Computed values

Task: estimate the HSE result for C6H6Cl6FeO9Ru2 (P-1) (pressure: 0.5 GPa).
Answer: total magnetic moment per atom 0.13 μ_B/atom

Q: What does HSE06+D3(BJ) give for Nb2ReS6 (Cm)?
A: The DOS near EF (about ±0.2 eV) is 0.308 states/eV per atom.

Task: estimate the mTASK result for CFN (Imm2) (pressure: 3 GPa).
Answer: effective mass of electrons 0.90 m0

Q: What does MACE-MPA-0 (machine-learned potential) give for InB6As3Sb4 (R3m)?
A: The bulk modulus is 66 GPa.

Q: What does PET-OMat-S (machine-learned potential) give for CoNi6Cu5 (Immm)?
A: The lowest optical phonon frequency at Γ (imaginary shown as negative) is 126.4 cm-1.

Q: What does LDA give for Cd4Sn3S7 (Imm2)?
A: The formation energy is -0.54 eV per atom.

Q: What does MS0 give for Co2HfGe2 (I4/mmm)?
A: The average volume per atom is 13.8 Å³/atom.

Q: What does r²SCAN give for La2Co2Ge (R-3m)?
A: The formation energy is -0.22 eV per atom.